DFT results

r²SCAN predicts that Pd2 Te4 V1 (C2/m) has an occupation n_5p per Te atom of 4.2 and a DOS-weighted average of E − E_F over occupied Te 5p states of -3.56 eV.
r²SCAN predicts that ordered Zr2Sn0.5Ge0.5C (P-6m2) has an occupation n_4d per Zr atom of 2.9, an occupation n_5s per Sn atom of 1.4, a DOS-weighted average of E − E_F over occupied Sn 5s states of -7.64 eV, an occupation n_5p per Sn atom of 2.8, a DOS-weighted average of E − E_F over occupied Sn 5p states of -2.99 eV and an occupation n_4s per Ge atom of 1.5.
r²SCAN predicts that Ir1 K1 O6 Rb2 (Fm-3m) has an occupation n_4p per Rb atom of 6.0, a mean energy of the filled rubidium 4p states measured from the valence band edge of -9.11 eV, an occupation n_3p per K atom of 5.9, a mean energy of the filled potassium 3p states measured from the valence band edge of -11.08 eV, an occupation n_5d per Ir atom of 5.4 and a mean energy of the filled iridium 5d states measured from the valence band edge of -6.18 eV.
r2SCAN+U gives CoMnPtO6 (P-31c) an occupation n_2p per O atom of 4.9 and a DOS-weighted average of E − E_F over occupied O 2p states of -3.96 eV.
r2SCAN+rVV10 predicts that C10H8N6Se2Zn (C2/c) has an occupation n_3d per Zn atom of 9.9, a mean energy of the filled zinc 3d states measured from the valence band edge of -5.53 eV, an occupation n_2p per C atom of 2.6, a mean energy of the filled carbon 2p states measured from the valence band edge of -5.17 eV, an occupation n_2p per N atom of 3.3 and a mean energy of the filled nitrogen 2p states measured from the valence band edge of -4.28 eV.
r²SCAN predicts that Ba2 In3 Pt4 Sn1 (P-4m2) has an occupation n_5p per In atom of 2.1, a DOS-weighted average of E − E_F over occupied In 5p states of -2.98 eV, an occupation n_5s per Sn atom of 1.5, a DOS-weighted average of E − E_F over occupied Sn 5s states of -7.36 eV, an occupation n_5p per Sn atom of 2.8 and a DOS-weighted average of E − E_F over occupied Sn 5p states of -2.96 eV.
r2SCAN+rVV10 gives C9H11MnN9O2 (C2/c) an occupation n_2p per N atom of 3.3, a mean energy of the filled nitrogen 2p states measured from the valence band edge of -5.47 eV, an occupation n_1s per H atom of 0.6 and a mean energy of the filled hydrogen 1s states measured from the valence band edge of -6.44 eV.
r²SCAN predicts that Zn2GaAl4 (R-3m) has an occupation n_3d per Zn atom of 9.9, a DOS-weighted average of E − E_F over occupied Zn 3d states of -7.94 eV, an occupation n_4s per Ga atom of 1.2, a DOS-weighted average of E − E_F over occupied Ga 4s states of -5.63 eV, an occupation n_4p per Ga atom of 2.0 and a DOS-weighted average of E − E_F over occupied Ga 4p states of -4.72 eV.
r²SCAN gives Co1 Ga8 Sc2 (P4/mmm) an occupation n_4p per Ga atom of 2.1 and a DOS-weighted average of E − E_F over occupied Ga 4p states of -3.99 eV.
r²SCAN predicts that In2 Mg4 Pd1 (Cmmm) has an occupation n_4d per Pd atom of 9.6, a DOS-weighted average of E − E_F over occupied Pd 4d states of -3.28 eV, an occupation n_5s per In atom of 1.5, a DOS-weighted average of E − E_F over occupied In 5s states of -5.86 eV, an occupation n_5p per In atom of 3.1 and a DOS-weighted average of E − E_F over occupied In 5p states of -2.74 eV.
r²SCAN predicts that As8 Fe3 Ni1 (P2/m) has an occupation n_3d per Fe atom of 7.0, a DOS-weighted average of E − E_F over occupied Fe 3d states of -1.89 eV, an occupation n_3d per Ni atom of 8.8, a DOS-weighted average of E − E_F over occupied Ni 3d states of -2.73 eV, an occupation n_4s per As atom of 1.7 and a DOS-weighted average of E − E_F over occupied As 4s states of -11.15 eV.
r²SCAN predicts that Hf1 N2 Np1 Te1 (P2_1/m) has an occupation n_2p per N atom of 3.9, a mean energy of the filled nitrogen 2p states measured from the valence band edge of -3.63 eV, an occupation n_5s per Te atom of 1.7, a mean energy of the filled tellurium 5s states measured from the valence band edge of -10.94 eV, an occupation n_5p per Te atom of 4.5 and a mean energy of the filled tellurium 5p states measured from the valence band edge of -2.45 eV.
r²SCAN predicts that Cu1 Sc2 Si3 (Fmmm) has an occupation n_3d per Sc atom of 2.0, a DOS-weighted average of E − E_F over occupied Sc 3d states of -2.21 eV, an occupation n_3d per Cu atom of 9.7, a DOS-weighted average of E − E_F over occupied Cu 3d states of -4.30 eV, an occupation n_3p per Si atom of 3.2 and a DOS-weighted average of E − E_F over occupied Si 3p states of -4.05 eV.
r2SCAN+rVV10 predicts that I6 Pb2 Rb1 Tl1 (R3) has an occupation n_4p per Rb atom of 6.0, a mean energy of the filled rubidium 4p states measured from the valence band edge of -10.37 eV, an occupation n_6s per Tl atom of 2.0, a mean energy of the filled thallium 6s states measured from the valence band edge of -4.15 eV, an occupation n_6p per Tl atom of 0.9 and an occupation n_6s per Pb atom of 2.0.
r²SCAN predicts that BaPd3Bi2 (C2/m) has an occupation n_6p per Bi atom of 3.6 and a DOS-weighted average of E − E_F over occupied Bi 6p states of -2.96 eV.
r2SCAN+U gives Cr1 F5 Y1 (P2_1/c) an occupation n_4d per Y atom of 0.9, a mean energy of the filled yttrium 4d states measured from the valence band edge of -5.95 eV, an occupation n_3d per Cr atom of 4.3, a mean energy of the filled chromium 3d states measured from the valence band edge of -1.14 eV, an occupation n_2p per F atom of 5.6 and a mean energy of the filled fluorine 2p states measured from the valence band edge of -5.35 eV.